Computed values

Cd2HfO4 in C2/m / GGA-PBEsol / hole effective mass (harmonic mean over directions) 1.549 m_0 / G_Hill 34.79 GPa / Young's modulus E in the Hill approximation 91.41 GPa
In4BAsP2Sb2 in Cm / HSE / hole effective mass (harmonic mean over directions) 0.106 m_0 / enthalpy of mixing ΔH_mix from the Cm end members In4BAs3Sb2 and In4BP3Sb2 -2.219 meV/atom
Ca2InSbO6 in C2/m / optPBE-vdW / hole effective mass (harmonic mean over directions) 1.917 m_0
vacancy-ordered double perovskite cesium zirconium bromide / LDA (remark: doubtful) / hole effective mass (harmonic mean over directions) 1.324 m_0
TiPd2O6 in P-31m / r²SCAN (remark: doubtful) / hole effective mass (harmonic mean over directions) 1.915 m_0
Pb5STe4 in R3m / r2SCAN+rVV10 / hole effective mass (harmonic mean over directions) 0.698 m_0
Cs2La2ZnCdS6 in Amm2 / WC (remark: doubtful) / hole effective mass (harmonic mean over directions) 0.850 m_0
Al5N2PAs2 in Cm / LDA / hole effective mass (harmonic mean over directions) 0.421 m_0
SnMgSeTe in P63mc / MS1 / hole effective mass (harmonic mean over directions) 0.470 m_0
TlSbBr6 in C2/m / TASK (remark: doubtful) / hole effective mass (harmonic mean over directions) 1.069 m_0
Al7As2Sb5 in R3m / GGA-PBEsol / hole effective mass (harmonic mean over directions) 0.207 m_0 / G_Hill 30.97 GPa / Young's modulus E in the Hill approximation 78.74 GPa / C11 103.3 GPa / C12 36.02 GPa
Rb2Cu2HfS4 in C222 / GGA-PBEsol (remark: doubtful) / hole effective mass (harmonic mean over directions) 1.907 m_0
LaAg2InO4 in P-3m1 / r2SCAN+D3(BJ)-ATM (remark: doubtful) / hole effective mass (harmonic mean over directions) 2.828 m_0
BaSrBiInS5 in Cmc21 / r²SCAN / hole effective mass (harmonic mean over directions) 0.807 m_0 / maximum zone-centre phonon frequency ω_max of the modelled cell 352.2 1/cm / enthalpy of mixing ΔH_mix from the Cmc21 end members Ba2BiInS5 and Sr2BiInS5 1.061 meV/atom
Li2CaGeSe2S2 in Fmm2 / EV93 / hole effective mass (harmonic mean over directions) 0.752 m_0
PbCdSSe in P3m1 / optB86b-vdW / hole effective mass (harmonic mean over directions) 0.711 m_0
NaKTe in F-43m / GGA-PBEsol (remark: doubtful) / hole effective mass (harmonic mean over directions) 3.213 m_0
Sr3Y2O6 in I4/mmm / rVV10 / hole effective mass (harmonic mean over directions) 1.410 m_0
SrV2O6 in C2/m / AM05 (remark: doubtful) / hole effective mass (harmonic mean over directions) 4.375 m_0
Li2HgSiSSe3 in Cm / TPSS (remark: doubtful) / hole effective mass (harmonic mean over directions) 1.050 m_0
Sr3CaO4 in P-43m / r2SCAN+D4 / hole effective mass (harmonic mean over directions) 2.451 m_0 / maximum zone-centre phonon frequency ω_max of the modelled cell 437.4 1/cm / enthalpy of mixing ΔH_mix from the F-43m end members CaO and SrO 9.690 meV/atom
Ag4BrCl3 in Amm2 / LDA / hole effective mass (harmonic mean over directions) 0.497 m_0
Fr3Cs3H2Cl4 in C2/m / r²SCAN (remark: doubtful) / hole effective mass (harmonic mean over directions) 8.745 m_0
W3MoS4O4 in Pm / rVV10 / hole effective mass (harmonic mean over directions) 0.526 m_0 / G_Hill 44.29 GPa / Young's modulus E in the Hill approximation 111.6 GPa / maximum zone-centre phonon frequency ω_max of the modelled cell 601.1 1/cm / enthalpy of mixing ΔH_mix from the Pmm2 end members W3MoS8 and W3MoO8 34.93 meV/atom / VRH Poisson's ratio 0.260